{"formula": "2H-MoTe2", "sg": "P63/mmc", "case": "-1.5% equibiaxial strain in (0001)", "xc": "GLLB-SC", "mean electron mass [electron masses]": 0.44}
{"formula": "CaAg2O2", "sg": "I41/amd", "xc": "DFT (PBEsol)", "mean electron mass [electron masses]": 0.98}
{"formula": "YScInN3", "sg": "Cmmm", "xc": "DFT (PBE)", "mean electron mass [electron masses]": 0.10}
{"formula": "HfTi3O8", "sg": "C2/m", "case": "-0.8% uniaxial strain along [001]", "xc": "DFT (PBE)", "remark": "doubtful", "mean electron mass [electron masses]": 0.96}
{"formula": "SnS2", "sg": "Fd-3m", "xc": "DFT (PBE)", "mean electron mass [electron masses]": 0.44}
{"formula": "MgS", "sg": "P63mc", "case": "+2% equibiaxial strain in (0001)", "xc": "DFT (PBEsol)", "mean electron mass [electron masses]": 0.25}
{"formula": "BiSbSTe2", "sg": "R3m", "case": "-2% equibiaxial strain in (0001)", "xc": "PBE+D3(BJ)", "mean electron mass [electron masses]": 0.15}
{"formula": "trigonal LiNbO3", "xc": "r2SCAN meta-GGA", "remark": "doubtful", "mean electron mass [electron masses]": 1.13}
{"formula": "In3GaTe4", "sg": "I422", "case": "ε_biax = +4.5% in the (001) plane, all other strains zero", "xc": "DFT (PBE)", "mean electron mass [electron masses]": 0.32}
{"formula": "Cu3VSe2S2", "sg": "Cmm2", "case": "ε_biax = +2.4% in the (010) plane, all other strains zero", "xc": "DFT (PBE)", "remark": "doubtful", "mean electron mass [electron masses]": 1.70}
{"formula": "Mg5S2Se2Te", "sg": "I4mm", "xc": "DFT (PBEsol)", "mean electron mass [electron masses]": 0.37}
{"formula": "CdHgI4", "sg": "C2/m", "xc": "RPBE", "mean electron mass [electron masses]": 0.47}
{"formula": "HfZrGe2O8", "sg": "P-4m2", "xc": "LAK", "mean electron mass [electron masses]": 0.53}
{"formula": "Sn2SeTe", "case": "ultrathin sheet, biaxial strain ε_∥ = +3%", "xc": "DFT (PBE)", "mean electron mass [electron masses]": 0.12}
{"formula": "Mg2BVO6", "sg": "R3", "case": "[11-20] axis strained uniaxially by -4.5%", "xc": "DFT (PBEsol)", "remark": "doubtful", "mean electron mass [electron masses]": 3.16}
{"formula": "In6GaAlN8", "sg": "P3m1", "case": "[0001] axis strained uniaxially by -3%", "xc": "DFT (PBEsol)", "mean electron mass [electron masses]": 0.06}